DFT-HSE06 predicts that a substitutional Pd impurity at the Al site (PdAl) in alpha-alumina (in the q = +1 charge state) has an on-site spring constant k_min of palladium in the most compliant direction of 46.7 eV/Å², an on-site force constant of Pd along the intermediate principal axis of 49.6 eV/Å² and a largest eigenvalue of the on-site force-constant matrix of Pd of 49.6 eV/Å².